Computed values

B2 ScAl (Pm-3m, No. 221) (-2.4% biaxial strain in the (001) plane) was studied in PET-OMAD-S (machine-learned potential), where its V/N equals 18.5 Å³ per atom.
CuTaTe3 (Amm2, No. 38) was studied in GGA-PBEsol, where its V/N equals 24.2 Å³ per atom.
Within GGA-PBE, MnNbAs2 (P-3m1, No. 164) (-1% biaxial strain in the (0001) plane) (remark: doubtful: it relaxed to a cell whose proportions differ from the given one's by over 8%) is found to have a V/N of 17.4 Å³ per atom.
Au5Pd3Sn8 (P-3m1) was studied in GGA-PBEsol, where its V/N equals 21.2 Å³ per atom.
GaBNP (P-6m2) (+1.2% biaxial strain in the (0001) plane) was studied in PBE+D4, where its V/N equals 14.9 Å³ per atom.
Within Stillinger-Weber (force field), CdHgSTe (P3m1) (+0.8% biaxial strain in the (0001) plane) is found to have a V/N of 29.4 Å³ per atom.
Within GFN1-xTB (tight binding), InGaAlP3 (C2221, No. 20) is found to have a V/N of 23.1 Å³ per atom.
GdYGe2 (Amm2, No. 38) was studied in PET-OMat-S (machine-learned potential), where its V/N equals 23.5 Å³ per atom.
Within GGA-PBEsol, Co3Cu3Sn2 (Pmm2, No. 25) (-2.25% uniaxial strain along [010]) is found to have a V/N of 12.8 Å³ per atom.
Sr2PtPd3As4 (Cm, No. 8) (+2.4% biaxial strain in the (001) plane) was studied in GGA-PBE, where its V/N equals 21.3 Å³ per atom.
Within PET-OMAD-S (machine-learned potential), ordered In0.5Al0.5As0.25Sb0.75 (Pmm2, No. 25) (+1.6% biaxial strain in the (100) plane) is found to have a V/N of 30.7 Å³ per atom.
Within r²SCAN, TiWN2 (P-6m2, No. 187) (at 4 GPa) is found to have a V/N of 9.7 Å³ per atom.